Computed values

H/Si(001)-(2×1) with ε∥ = −1.5%, reaction Si2H6(g) + H* → SiH3* + SiH4(g) (exchange with a surface group; the molecule's Si atom gives one of its own H atoms to the leaving group, and takes the surface's) at a surface Si atom, cell cross-section 2.29 nm² parallel to the surface by HSE06-D3(BJ)//r2SCAN+rVV10 (remark: not checked against measurements) => E$_a$ from the adsorbed state 1.86 eV, TS energy vs. separated reactants 1.35 eV, reverse reaction barrier relative to the adsorbed product state 1.95 eV, overall energy barrier including desorption (largest rise from any state to a later one) 1.86 eV
dried a-SiO$_2$ with strained, exposed Si sites and 1.4 free OH/nm², reaction SiH3Cl → SiH3* + Cl*, cell footprint 1.45 nm² by rev-vdW-DF2//r2SCAN+rVV10 (remark: r2SCAN+rVV10 missed its lab check on barriers; one patch of a glass that a learned potential made; the slab has a lower form) => activation barrier relative to the adsorbed state 0.60 eV, apparent activation energy relative to the separated reactants 0.18 eV
(0001) surface of β-Si$_3$N$_4$ covered by 6.0 NH$_2$ and 6.0 NH per nm², reaction N-Hf(NMe2)3* + N2H4 → N-Hf(NMe2)2(NHNH2)* + HNMe2 (co-reactant's ligand exchange; following N-H* + Hf(NMe2)4 → N-Hf(NMe2)3* + HNMe2; the grafted Hf is bonded to one NH and one NH2 of the surface), cell cross-section 1.50 nm² parallel to the surface by rev-vdW-DF2//r2SCAN+rVV10 (remark: r2SCAN+rVV10 missed its lab check on barriers; a higher saddle may lie on the way) => E$_a$ from the adsorbed state 1.13 eV, TS energy vs. separated reactants 0.29 eV, reverse reaction barrier relative to the adsorbed product state 0.86 eV